Computed values

With DFT (r2SCAN), we obtain for ordered Mg0.5Zn0.5S (Cm) a bandgap (r2SCAN, SOC not included) of 3.30 eV. Calculations on RbAg3Br4 (I-42m) with DFT (r2SCAN) yield a bandgap (r2SCAN, SOC not included) of 1.21 eV. Calculations on C8H5BrN4 (P21/c) with DFT (r2SCAN) yield a bandgap (r2SCAN, SOC not included) of 2.95 eV. Calculations on Li14P2O3N6 (P-3) with DFT (r2SCAN) yield a bandgap (r2SCAN, SOC not included) of 4.40 eV. Measurements on Ag2GeTe3 (phase not stated) find a band gap of 0.25 eV (existence of the compound disputed). With DFT (r2SCAN), we obtain for Ag2GeTe3 (Cmc21) a bandgap (r2SCAN, SOC not included) of 0.32 eV. With DFT (r2SCAN), we obtain for C28H37N3O9 (P1) a bandgap (r2SCAN, SOC not included) of 2.20 eV. With DFT (r2SCAN), we obtain for NaLaSiS4 (P21) a bandgap (r2SCAN, SOC not included) of 3.17 eV. With DFT (r2SCAN), we obtain for InSb2O4Br (P4/mmm) a bandgap (r2SCAN, SOC not included) of 1.37 eV. Calculations on Ba3Sc2F12 (P4/mbm) with DFT (r2SCAN) yield a bandgap (r2SCAN, SOC not included) of 6.85 eV. Calculations on Rh2Se2BrCl (Cm) with DFT (r2SCAN) yield a bandgap (r2SCAN, SOC not included) of 0.97 eV. With DFT (r2SCAN), we obtain for AgInTeSe (I212121) a bandgap (r2SCAN, SOC not included) of 0.49 eV. Calculations on C30H12F6N2O2S4 (P-1) with DFT (r2SCAN) yield a bandgap (r2SCAN, SOC not included) of 1.23 eV. Calculations on BaCaZnP2 (Cmc21) with DFT (r2SCAN) yield a bandgap (r2SCAN, SOC not included) of 0.87 eV. With DFT (r2SCAN), we obtain for CaCu2O4 (I41/amd) a bandgap (r2SCAN, SOC not included) of 0.90 eV. Calculations on Sr3Sc2(SeO3)6 (R-3c) with DFT (r2SCAN) yield a bandgap (r2SCAN, SOC not included) of 4.46 eV. Calculations on MgTe2F10 (Ibam) with DFT (r2SCAN) yield a bandgap (r2SCAN, SOC not included) of 5.73 eV. Calculations on K2Ag2SnTe4 (Fmm2) with DFT (r2SCAN) yield a bandgap (r2SCAN, SOC not included) of 0.55 eV. Calculations on Sr2BiAlSe5 (Cmc21) with DFT (r2SCAN) yield a bandgap (r2SCAN, SOC not included) of 2.09 eV. Calculations on Rb2SnI2Br2 (I4/mmm) with DFT (r2SCAN) yield a bandgap (r2SCAN, SOC not included) of 1.19 eV. Calculations on TlNpO4 (C2/c) with DFT (r2SCAN) yield a bandgap (r2SCAN, SOC not included) of 1.51 eV. Calculations on Ag4SiSe4 (Cm) with DFT (r2SCAN) yield a bandgap (r2SCAN, SOC not included) of 0.51 eV. Calculations on C8H8CdN6S2 (P21/c) with DFT (r2SCAN) yield a bandgap (r2SCAN, SOC not included) of 4.60 eV. With DFT (r2SCAN), we obtain for Rb3Tl3CdF8 (R-3m) a bandgap (r2SCAN, SOC not included) of 4.21 eV. Experiment gives In0.5Al0.5N (alloy, wurtzite, P63mc) an optical gap of 2.56 eV (film, sputtered on sapphire, degenerate n-type 10^20-10^21 cm-3, Burstein-Moss shifted). Calculations on ordered In0.5Al0.5N (Pna21) with DFT (r2SCAN) yield a bandgap (r2SCAN, SOC not included) of 2.04 eV.